[r²SCAN+rVV10] trigonal (BF3)2(PF3) in #156: ΔH_f = -2.80 eV per atom
[r²SCAN] NaAlSi2O6 in P43212: ΔH_f = -2.98 eV per atom; vs measured: NaAlSi2O6 (jadeite, C2/c): formation enthalpy = -3032.8 kJ/mol (298 K)
[r²SCAN] hexagonal KYPd2As2 in #194: ΔH_f = -0.90 eV per atom
[r²SCAN] cubic CaPd3C in #221: ΔH_f = -0.20 eV per atom
[rev-vdW-DF2] tetragonal TeI4F2 in #139: ΔH_f = -0.67 eV per atom
[r²SCAN+rVV10] rhombohedral Rb2KAg3As2 in #166: ΔH_f = -0.40 eV per atom
[r²SCAN+rVV10] trigonal Cs3Ge2Br9 in #156: ΔH_f = -1.29 eV per atom
[r²SCAN] rhombohedral MgHfF6 in #148: ΔH_f = -4.00 eV per atom
[r²SCAN] monoclinic Tl2TiS3 in #11: ΔH_f = -0.99 eV per atom
[r²SCAN] tetragonal BaCdBiF in #129: ΔH_f = -1.94 eV per atom
[r²SCAN] hexagonal Ni3In2Sb in #187: ΔH_f = -0.24 eV per atom
[r²SCAN+rVV10] cubic Cs3BiO3 in #198: ΔH_f = -1.55 eV per atom
[r²SCAN+U] monoclinic Li2MgMnO4 in #12: ΔH_f = -2.38 eV per atom
[r²SCAN+rVV10] monoclinic Na2LiI5 in #12: ΔH_f = -1.05 eV per atom
[r²SCAN] BaCaZr2O6 in Pmn21: ΔH_f = -3.56 eV per atom
[PBEsol] trigonal Sr3Ga3Si2AsO14 in #150: ΔH_f = -2.51 eV per atom